Simulation summary

MoGa2B (P-3m1) / DFT (r2SCAN) / ρ: 7.23 g/cm^3 / E_hull (compound itself excluded from the hull): 67 meV/atom / cohesive energy (E_coh): 4.59 eV per atom / total DOS at the Fermi energy: 0.28 per eV per atom
CaTaWC (C2/m) / DFT (r2SCAN) / magnetization M: 0.01 μB/atom
TiCF7 (P2) / r²SCAN+U+rVV10 / theoretical minimum direct energy gap: 4.73 eV
Li2C2O4·10H2O (C2/m) / r²SCAN+rVV10 / ρ: 1.50 g/cm^3 / E_hull (compound itself excluded from the hull): 55 meV/atom / cohesive energy (E_coh): 3.94 eV per atom
BiGaO2 (P21/c) / r²SCAN+rVV10 / mean atomic volume: 17.0 A^3/atom
Sc2Cr3S12 (C2/m) / DFT (r2SCAN) / mean atomic volume: 19.8 A^3/atom
Y2TiN2 (Cmm2) / DFT (r2SCAN) / ρ: 5.41 g/cm^3 / E_hull (compound itself excluded from the hull): 30 meV/atom / cohesive energy (E_coh): 6.08 eV per atom / total DOS at the Fermi energy: 0.29 per eV per atom
ScOsO4 (P2/c) / DFT (r2SCAN) / rigidity modulus: 82 GPa / Young modulus: 217 GPa